We ran scalar-relativistic ωB97M-V on the C–Nb pair (neutral atoms, isolated) (lowest state found, impact parameter b = 0, vs. Ecm) (remark: not checked against measurements) and found that its closest-approach distance at 1 eV is 1.287 angstrom, its closest-approach distance at 3 eV is 1.248 angstrom, its closest-approach distance at 10 eV is 1.153 angstrom, its closest-approach distance at 30 eV is 1.011 angstrom, its closest-approach distance at 100 eV is 0.808 angstrom and its closest-approach distance at 300 eV is 0.605 angstrom.
When the reaction Zn* + BF3(g) → [1 B in Zn's place, with 1 F adsorbed]* + ZnF2(g) at a top Zn atom (originally bonded to 3 O) on clean w-ZnO(10-10) (A = 1.34 nm² per surface cell) is calculated with ωB97M-V//r²SCAN+rVV10 (remark: not checked against measurements), the reaction energy of the conversion is 0.58 eV.
When Ge–H bond cleavage in the germanium cluster model GeH(GeH3)2-H by HF2⁻ in aqueous solution (2 additional explicit water molecules, 1 M etchant, direct pathway without adduct formation) is calculated with r²SCAN-D4/SMD//B3LYP-D4 (remark: this method missed its lab check; the change with temperature is unreliable; ωB97M-V's barriers for Ge and SiGe are far above those from measured etch rates), the log10 of the Eyring rate constant per bond (s⁻¹) at 80 °C and 1 M etchant is -6.4.
When a vacuum-separated HfO2 (100) slab containing 6 cation planes and constructed from the antipolar orthorhombic structure (space group Pbca) (both surfaces with 1 × (2 Cl in place of one O) per 26 Å² cell each, indexed to a 10.0 Å × 5.2 Å × 5.0 Å cell) is calculated with r²SCAN+rVV10 (remark: not checked against measurements; the k-mesh can miss a band edge), the E_vac − E_VBM averaged over both surfaces is 7.67 eV, the EA (average of both surfaces) is 4.17 eV and the theoretical band gap (counting any surface states) is 3.5 eV.
We ran r²SCAN+rVV10 on Mg/Zr co-doped zinc-blende AlN (4.17% Mg and 4.17% Zr, as fractions of cation sites) (0 GPa, Al44Mg2Zr2N48 quasirandom supercell, single configuration) and found that its ECN of Al is 4.0, its mean Al bond length is 1.895 angstrom, its ECN of Zr is 4.0, its mean Zr bond length is 2.046 angstrom, its ECN of Mg is 3.9 and its mean Mg bond length is 2.035 angstrom.
We ran optB88-vdW//rev-vdW-DF2 on splitting of chemisorbed CH2 into adsorbed CH and a hydrogen adatom on Al-terminated Al3Ta(110) (remark: not checked against measurements) and found that its ΔrE for separately adsorbed species is 0.64 eV.
We ran r²SCAN + Landauer transport on the Σ33 (714)[11-2] symmetric tilt grain boundary in bcc Nb (remark: this method missed its lab check) and found that its area-specific resistance is 0.596 fΩ m², its electron reflection coefficient R (mean) is 53.0 % and its Landauer conductance per unit cross-sectional area is 0.8890 ×10¹⁵ S/m².
We ran ωB97M-V//ωB97X-D3(BJ) on the gas-phase dissociation InCl3(NMe3)⁺ (in loosely held pieces) → InCl3⁺ + NMe3 (remark: not checked against measurements) and found that its dissociation energy at 0 K is 3.65 eV.
We ran rev-vdW-DF2 on the reaction cymene* → cyclo[C(C(CH3)2)CHCHC(CH3)CHCH]* + H* on Ru(10-11) (cymene: p-cymene) (remark: not checked against measurements) and found that its ΔrE for separately adsorbed species is -0.56 eV.
When gaseous As(vinyl)3 (name: trivinylarsine) is calculated with B2GP-PLYP-D3(BJ)//ωB97X-D3(BJ) (remark: not checked against measurements), the VIE is 8.58 eV and the ionization energy (adiabatic) is 7.84 eV.
When V_O(2H) in amorphous InGaZnO4 obtained with a 3 K/ps quench (site-averaged) is calculated with HISS + transition-state theory with r²SCAN prefactors (remark: a learned potential made the glass; not checked against measurements; in r2SCAN it would probably ionise first at some sites), the common logarithm of the lowest-barrier rate per second for one of two metal-bound H moving to form a hydroxyl, the other H staying on metal, q = 0, 100 °C is -6.9, the common logarithm of the lowest-barrier rate per second for one of two metal-bound H moving to form a hydroxyl, the other H staying on metal, q = 0, 250 °C is -1.3 and the common logarithm of the lowest-barrier rate per second for one of two metal-bound H moving to form a hydroxyl, the other H staying on metal, q = 0, 400 °C is 1.9.
We ran r²SCAN+rVV10 with PBEsol's Born charges and ε∞ on anatase TiO2 with 4 interstitial H and 1 Ti vacancy in 8 formula units (most stable ordering identified (P1), optimized at zero stress, undistorted anatase axes labeled so that a ≤ b, single-domain state at 0 K and fixed strain) (remark: this method missed its lab check) and found that its directionally averaged static relative permittivity εr is 36.1, its static dielectric tensor component εaa is 44.8, its b-axis static k value is 44.8 and its static k value in the c direction is 18.5.